| Crystal | Symmetry | Method | Remark | Result |
|---|---|---|---|---|
| In0.1875Al0.25Ga0.5625N/In0.125Al0.875N on GaN(0001) | - | HSE06+SOC | this method failed a lab check: barrier for holes | hole barrier from the first layer into the second 0.434 eV |
| Pnma SrSnO3(001) on P-4m2 AlInP2(112) [zincblende (110)] | - | r2SCAN+rVV10 | - | work of separation 1.62 J/m²; shortest distance across 1.81 Å; interface dipole -1.27 eV |
| ruthenium aluminide (110) coating on zirconia (210) (polar orthorhombic hafnia type) | - | r2SCAN+rVV10 with HSE06 band edges | - | electron barrier 2.06 eV |
| R-3m As(0001) on I4/m Ti4O5(101) | - | r2SCAN+rVV10 | - | work of separation 2.50 J/m²; shortest distance across 2.48 Å; contact potential 1.23 eV |
| barium hydride bromide (001) (P4/nmm)/Ag2ZnSiS4 (010) (Pc) stack | - | r2SCAN+rVV10 with HSE06 band edges | - | valence offset (film less substrate) -0.193 eV; conduction offset (film less substrate) 0.906 eV |
| potassium hexachloroplatinate (100) (Fm-3m)/Zr3GeO8 (001) (I-42m) stack | - | r2SCAN+rVV10 with HSE06 band edges | - | valence offset (film less substrate) 0.972 eV; conduction offset (film less substrate) -1.82 eV |
| CoPt (100) (P4/mmm) deposited on boron nitride (0001) (P6_3/mmc) | - | r2SCAN+rVV10 with HSE06 band edges | this method failed a lab check: a barrier's change between two metals on one substrate | electron barrier 2.14 eV; hole barrier 3.38 eV |
| titanium monosilicide/zinc sulfide (001) Schottky contact | - | r²SCAN | - | interface energy 0.215 J/m² |
| aluminum (100) (Fm-3m) on top of barium stannate (100) (Pm-3m) | - | r2SCAN+rVV10 | this method failed a lab check: work of separation | work of separation 2.24 J/m² |
| CuPd (110) coating on rutile-type zinc fluoride (110) | - | r2SCAN+rVV10 | this method failed a lab check: a work of adhesion's change between two substrates | work of separation 0.740 J/m²; work of adhesion (at most twice the metal's surface energy) 0.743 J/m²; contact angle 128 degrees |
| Fm-3m PtIn2(110) on Cc Cu2SiS3(010) | - | r2SCAN+rVV10 | - | shortest distance across 2.38 Å; interface dipole -0.497 eV |
| palladium (111) contact to single-layer hafnium disulfide | - | r2SCAN+rVV10 with HSE06 band edges | this method failed a lab check: a barrier's change between two contacts, against spectra | electron barrier 0.540 eV; hole barrier 1.51 eV |
| Fm-3m Pd(110) on P4/mcc NbTe4(110) | - | r2SCAN+rVV10 | - | work of separation 2.50 J/m²; shortest distance across 2.51 Å; contact potential 0.914 eV |
| tin (110) (I4_1/amd) on top of Ti3AlN (100) (Pm-3m) | - | r2SCAN+rVV10 | - | work of separation 2.05 J/m²; shortest distance across 2.65 Å; contact potential 0.423 eV |
| R-3m Th3N4(0001) on F-43m ZnSe(111)A | - | r2SCAN+rVV10 with HSE06 band edges | - | valence offset (film less substrate) -0.00833 eV; conduction offset (film less substrate) -0.115 eV |
| InGaSb2 (001) (P-4m2) [zincblende (100)] on top of Ca4As2O (001) (I4/mmm) | - | r2SCAN+rVV10 | - | work of separation 0.893 J/m²; shortest distance across 2.74 Å; interface dipole 1.34 eV |
| platinum (111) (Fm-3m) on top of PrCd (111) (Pm-3m) | - | r2SCAN+rVV10 | - | work of separation 3.90 J/m²; shortest distance across 2.79 Å; contact potential 3.22 eV |
| praseodymium (0001) (P6_3/mmc) on top of indium oxyfluoride (100) (Fddd) | - | r2SCAN+rVV10 | - | shortest distance across 2.27 Å; interface dipole -2.29 eV |
| dysprosium oxide (110) (Ia-3) on top of cadmium sulfide (110) (F-43m) | - | r2SCAN+rVV10 | - | work of separation 0.820 J/m²; shortest distance across 2.19 Å; interface dipole -1.77 eV |
| chromium aluminum carbide (0001) (P6_3/mmc) on top of indium monoselenide (0001) (R3m) | - | r2SCAN+rVV10 | this method failed a lab check: work of separation | work of separation 1.77 J/m² |
| I4/mcm Fe2B(101) on I-42d CuPN2(110) | - | r2SCAN+rVV10 with HSE06 band edges | this method failed a lab check: a barrier's change between two metals on one substrate | electron barrier 1.80 eV; hole barrier 1.49 eV |
| BiTi on top of amorphous hafnium oxide | - | r²SCAN | a learned potential made the glass | work function of the parted electrode 3.79 eV; unrelaxed work of separation 1.13 J/m² |
| LaCuO3 (01-12) (R-3c) on top of Y2MoO6 (100) (C2/c) | - | r2SCAN+rVV10 | - | shortest distance across 2.16 Å; interface dipole -1.03 eV |
| niobium diarsenide (20-1) (C2/m) on top of Ba2ZnAs2 (010) (Ibam) | - | r2SCAN+rVV10 | - | shortest distance across 2.74 Å; interface dipole 2.57 eV |
| P63/mmc MoSe2(0001) on Pnnm InS(010) | - | r2SCAN+rVV10 | - | work of separation 0.258 J/m²; shortest distance across 3.47 Å; interface dipole -0.154 eV |
| R-3m NaScO2(10-14) on Fm-3m Rb2O(110) | - | r2SCAN+rVV10 | - | work of separation 0.721 J/m²; shortest distance across 2.12 Å; interface dipole 2.56 eV |
| P-4m2 InGaP2(100) [zincblende (110)] on Fm-3m CaO(100) | - | r2SCAN+rVV10 | - | work of separation 0.551 J/m²; shortest distance across 2.27 Å; interface dipole 2.28 eV |
| silver (110) (Fm-3m) on top of AlGaAs2 (100) (P-4m2) [zincblende (110)] | - | r2SCAN+rVV10 | - | shortest distance across 2.55 Å; interface dipole -0.442 eV |
| Fm-3m Al(110) on Pm-3m ZrRu(110) | - | r2SCAN+rVV10 | - | work of separation 3.18 J/m²; shortest distance across 2.46 Å; contact potential -0.0722 eV |
| thallium (0001) (P6_3/mmc) on top of gold (111) (Fm-3m) | - | r2SCAN+rVV10 | - | work of separation 1.64 J/m²; shortest distance across 2.80 Å; contact potential -1.58 eV |
| HgCd2O3 | C2/m | r²SCAN | - | volume 15 Å³ per atom |
| indium phosphide (100) (F-43m)/Mg2NF (001) (I4_1/amd) stack | - | r2SCAN+rVV10 with HSE06 band edges | - | valence offset (film less substrate) 0.982 eV; conduction offset (film less substrate) -1.31 eV |